Formula; Case; Method; Calculated max. energy gap near E_F [eV]; Calculated gap between the highest occupied and lowest unoccupied levels [eV]
orthorhombic SiAs2; Al_Si (site 1 of 2), 1 in 16; LDA; 0.566; 0.000